DFT results

| Compound | System | Theory | Germanium–oxygen separation along the bond to the leaving group [Å] | Ge–F distance to the incoming group [Å] | Angle between the newly bound group and the leaving group at the reaction center [degrees] |
|---|---|---|---|---|---|
| the second intermediate in the aqueous cleavage of the Ge-O bond of Ge(OH)3-OGe(OH)3 (a cluster model of GeO2) by HF | 6 further explicit waters, etchant at 1 mol/L, associative path; at this point: adduct | B3LYP-D4/C-PCM | 2.000 | 1.831 | 178 |
| the intermediate in the aqueous cleavage of the Ge-O bond of Ge(OH)3-OSiH3 (a cluster model of SiGe's oxide) by HF2⁻ | no further explicit waters, etchant at 1 mol/L, associative path; at this point: adduct | B3LYP-D4/C-PCM | 1.798 | 1.891 | 90 |